Calculated properties

| Compound | System | Functional | Remark | Result |
|---|---|---|---|---|
| the aqueous cleavage of the Si-N bond of SiF3-NHSiH3 (a cluster model of silicon nitride) by OH⁻ | 4 further explicit waters, etchant at 1 mol/L, associative path | r2SCAN-D4/SMD//B3LYP-D4 | this method missed its lab check; in ωB97M-V/SMD it lies below a neighboring minimum, so is no barrier from that side | ΔG‡ for H transfer via TS3 measured from the separated reactants at 25 °C -33.4 kJ mol⁻¹; free energy of the Si–N bond-breaking transition state TS4 relative to the isolated reactants at 25 °C -41.7 kJ mol⁻¹ |
| the aqueous cleavage of the B-O bond of B(OH)F-OSi(OH)3 (a cluster model of borosilicate glass) by HF with HCl | 3 further explicit waters, etchant at 1 mol/L, its parts already together, associative path | ωB97M-V/C-PCM//B3LYP-D4 | this method missed its lab check; no saddle was found, so a constrained structure stands in for it | relative Gibbs energy of TS3 (B-O scission and H transfer, 25 °C, separated reactants = 0) 18.1 kJ mol⁻¹ |
| cleavage of the Ge–Si bond by aqueous HF2⁻ in the GeH2F-SiH3 cluster model of SiGe | plus 3 explicit H2O, etchant conc. 1 M, proceeding associatively | r2SCAN-D4/SMD//B3LYP-D4 | this method missed its lab check; in ωB97M-V/SMD it lies below a neighboring minimum, so is no barrier from that side | relative Gibbs energy of transition state 3 (Ge-F formation and 2 H transfers, separated reactants = 0, 25 °C) 140.3 kJ mol⁻¹ |
| the aqueous cleavage of the Si-N bond of Si(NH2)F2-N(SiH3)2 (a cluster model of silicon nitride) by HF with H3PO4 | 3 further explicit waters, etchant at 1 mol/L, its parts already together, associative path | ωB97M-V/SMD//B3LYP-D4 | this method missed its lab check; in ωB97M-V/SMD it lies below a neighboring minimum, so is no barrier from that side | relative free energy of TS3 (2 H transfers, 25 °C, isolated reactants = 0) -47.7 kJ mol⁻¹ |
| aqueous-phase silicon–nitrogen bond hydrolysis assisted by NH3 in silicon nitride modeled as the SiH(OH)2-NHSiH3 cluster | plus 3 explicit H2O, etchant conc. 1 M, proceeding associatively | r2SCAN-D4/SMD//B3LYP-D4 | this method missed its lab check; in ωB97M-V/SMD it lies below a neighboring minimum, so is no barrier from that side | free energy of the third transition state (Si-N bond breaking) with respect to the isolated reactants at 25 °C 17.8 kJ mol⁻¹ |
| H3PO4-mediated Si–O bond scission in the SiO2 model cluster Si(OSiH3)2(OCH3)-OSiH3 in water | plus 3 explicit H2O, etchant conc. 1 M, proceeding associatively | ωB97M-V/C-PCM//B3LYP-D4 | this method missed its lab check; in ωB97M-V/SMD it lies below a neighboring minimum, so is no barrier from that side | free energy of the third transition state (Si-O bond breaking) with respect to the isolated reactants at 25 °C 71.9 kJ mol⁻¹ |